First-principles data

Calculations on ordered In0.25Al0.75P0.5As0.5 [No. 25] with SevenNet-l3i5 (machine-learned potential) yield a V/N of 23 A^3/atom.